We ran r²SCAN on HT-TiPtGe (Pnma) (biaxially strained by -2.25% in the (001) plane) and found that its d_max from Pt to its first coordination shell is 3.086 Å and its ε_zz (z normal to the (001) plane) is 2.016 %.
When Hf3PtS2Se6 (P2/m) (+1% [010] uniaxial strain) is calculated with HSE06+D3, the d_max from Pt to its first coordination shell is 2.554 Å and the average transverse strain is -0.216 %.
When MoWPt4 (C2/m) (biaxially strained by -1.6% in the (100) plane) is calculated with r²SCAN, the d_max from Pt to its first coordination shell is 2.815 Å and the ε_zz (z normal to the (100) plane) is 1.088 %.
We ran r²SCAN+rVV10 on C10H14O4Pt (P-1) (biaxially strained by -0.5% in the (001) plane) and found that its d_max from Pt to its first coordination shell is 1.986 Å and its ε_zz (z normal to the (001) plane) is 0.321 %.